According to r2SCAN, TlHF2 in R-3m has a lowest optical phonon at the zone centre (negative if imaginary) of 76.87 cm⁻¹.